DFT results

We ran HSE06 hybrid DFT on interstitial O near the interface of amorphous SiO2 on amorphous InGaZnO4 (1.2 Å into the amorphous InGaZnO4 from interface 1, bonded to 1 In + 1 O at charge +2, bonded to 2 Ga + 1 In at charge -2) (remark: one site in one model; the glass itself may hold the carrier; the defect moves or rebonds away from this site; not converged with the cell's size; this method missed its lab check; includes rebonding) and found that its mass-weighted displacement ΔQ between the charge states (0/-2) is 22.3 amu^½ Å.
When a W interstitial (W_i) in ordered In0.5Al0.5P in P-4m2 is calculated with r2SCAN meta-GGA, the distance from the W atom to its nearest neighbour, P (charge +4) is 2.37 Å, the distance from the W atom to its nearest neighbour, P (charge +3) is 2.38 Å, the distance from the W atom to its nearest neighbour, Al (charge +2) is 2.63 Å, the distance from the W atom to its nearest neighbour, Al (charge +1) is 2.57 Å and the distance from the W atom to its nearest neighbour, Al (charge 0) is 2.56 Å.